First-principles data

DFT (PBEsol) run on β-tridymite silicon dioxide finished: average electron effective mass = 0.58 m₀; vs experiment: SiO2 (amorphous): electron mass = 0.5 m_e (film, tunnelling effective mass, thermally grown thin oxide, Fowler-Nordheim tunnelling)
PBEsol+D3 run on monoclinic Ba₂BiSb₃Se₈ (Cm) finished: average electron effective mass = 0.22 m₀
rVV10 run on triclinic C₂₂H₁₅F₂O₆P (P1) (remark: doubtful) finished: average electron effective mass = 6.74 m₀
optB86b-vdW run on ZB indium(III) phosphide finished: average electron effective mass = 0.04 m₀; vs experiment: electron mass = 0.08 m_e (zincblende, 298 K)